Computed values

NbWCr₂ [Fm3̄m] | HISS | density of states within about 0.2 eV of the Fermi level 0.587 states/eV per atom | mean Fermi velocity 5.320 10⁵ m/s